Task: estimate the DFT-PBEsol result for the Ta$_2$S$_5$(010) surface (space group Pmmn) (7.3 Å thick film).
Answer: mean nearest-neighbor separation 2.272 Å, distance between the top and bottom atomic planes of the slab 5.799 Å and minimum atomic pair distance r$_{min}$ 2.176 Å

Task: estimate the PBE+D3(BJ) result for SeO$_3$ (space group C2/m).
Answer: Γ-point frequency of the computational cell's topmost phonon branch 708.4 1/cm

Task: estimate the DFT-PBE result for carbon at the nitrogen position (next to 3 Ga and 3 Sc) in YScGaN$_3$ (space group P3m1) (1-in-12 replacement).
Answer: a-axis lattice constant 3.291 Å, c-axis lattice parameter 7.744 Å, ⟨d$_{NN}$⟩ (dopant site, 6-fold coordination) 2.269 Å and relative change in volume per atom 0.987 %

Task: estimate the SevenNet-l3i5 (machine-learned potential) result for the (100) surface of Ca3GaAl2Sb (space group Imm2) (6.5 Å film).
Answer: specific surface energy 0.6 J/m2

Task: estimate the revPBE result for the MnP-type NiGe(100) surface (10.8 Å thick film).
Answer: electron work function 4.5 eV

Task: estimate the DFT-PBEsol result for a neutral Li interstitial in HfGeSi4N8 (space group I-4) (28-atom cell, from the pure elements).
Answer: ΔE$_f$ 1.9 eV

As measured, bulk Si (BC8, Ia-3) has a band gap of 0.03 eV (direct).
Task: estimate the DFT-HSE06 result for the BC8 Si(001) surface (13.3-Å-thick slab passivated with hydrogen).
Answer: calculated band-gap energy 0.5 eV

Q: What does DFT-r2SCAN give for Cu$_2$AlGaS$_4$ (space group I-4)?
A: The total (electronic + ionic) dielectric constant is 9.